Computed values

| crystal | case | method | remark | QTAIM (Bader) charge of the reacting Si atom at the transition state [e] | QTAIM (Bader) charge of the reacting C atom at the transition state [e] | QTAIM (Bader) charge of the reacting H atom at the transition state [e] | QTAIM (Bader) charge of the reacting N atom at the transition state [e] |
|---|---|---|---|---|---|---|---|
| amorphous SiO2 with 4.1 OH per nm² | reaction O-SiH(NMe2)2* → O-SiH(NMeCH2)* + HNMe2 (hydrogen transfer between ligands; following O-H* + SiH(NMe2)3 → O-SiH(NMe2)2* + HNMe2; the grafted Si is bonded to one O of the surface), 1.45 nm² cell | r²SCAN+rVV10 | one patch of a glass that a learned potential made | 3.12 | -0.14 | 0.43 | -1.42 |